Calculated properties

| formula | symmetry | method | onset of direct absorption at 1 per μm [eV] | calculated onset above band gap [eV] | onset of direct absorption at 10 per μm [eV] | direct absorption at 589 nm [per μm] | efficiency of an ideal solar cell 0.5 μm thick by direct absorption [%] |
|---|---|---|---|---|---|---|---|
| Rb3GeCl7 | P4/mbm, tetragonal | r2SCAN+rVV10 shifted to the HSE06 gap | 3.61 | 0.12 | 4.52 | 0.00 | 0.8 |
| FrCu3S2 (francium copper sulfide) | P-3m1, trigonal | r2SCAN+rVV10 shifted to the HSE06 gap | 2.86 | 0.21 | 3.02 | 0.00 | 5.7 |
| CsFeCr2O8 (cesium iron chromium oxide) | P-3, trigonal | r2SCAN+U shifted to the HSE06 gap | 3.48 | 0.22 | 3.68 | 0.00 | 1.5 |
| PaOSCl | R3m | r2SCAN+rVV10 shifted to the HSE06 gap | 3.01 | 0.22 | 3.09 | 0.00 | 4.1 |
| 6H hexagonal perovskite RbMgCl3 | - | r2SCAN+rVV10 shifted to the HSE06 gap | 6.71 | 0.39 | 7.65 | 0.00 | 0.0 |
| C11H10N2O | Cc, monoclinic | r2SCAN+rVV10 shifted to the HSE06 gap | 4.68 | 0.10 | 4.68 | 0.00 | 0.0 |
| Ba2PbF8 | Cm | r2SCAN shifted to the HSE06 gap | 4.45 | 0.08 | 4.82 | 0.00 | 0.0 |
| CsAg2IBr2 | P21/m, monoclinic | r2SCAN+rVV10 shifted to the HSE06 gap | 3.26 | 0.14 | 4.06 | 0.00 | 2.5 |
| Tl2SrMgCl6 | R-3 | r2SCAN shifted to the HSE06 gap + spin-orbit coupling | 4.93 | 0.01 | 5.03 | 0.00 | 0.0 |
| NaGaGeO4 | I-4, tetragonal | r2SCAN shifted to the HSE06 gap | 5.36 | 0.13 | 5.86 | 0.00 | 0.0 |
| rhombohedral Ca3SiO5 | - | r2SCAN shifted to the HSE06 gap | 5.55 | 0.26 | 6.71 | 0.00 | 0.0 |
| KMgH9C2O10 | P-1 | r2SCAN shifted to the HSE06 gap | 7.85 | 0.82 | 8.61 | 0.00 | 0.0 |
| Sr3MgPdO6 (strontium magnesium palladium oxide) | R-3c, rhombohedral | r2SCAN shifted to the HSE06 gap | 4.15 | 0.13 | 4.37 | 0.00 | 0.0 |
| La(SH)S | P21/m | r2SCAN shifted to the HSE06 gap | 3.63 | 0.23 | 3.99 | 0.00 | 0.9 |
| CeFe(PO4)2 | P-3, trigonal | r2SCAN+U shifted to the HSE06 gap | 2.84 | 0.05 | 4.84 | 0.00 | 1.9 |
| Mg2NH | I41/amd | r2SCAN shifted to the HSE06 gap | 3.73 | 0.01 | 4.15 | 0.00 | 0.4 |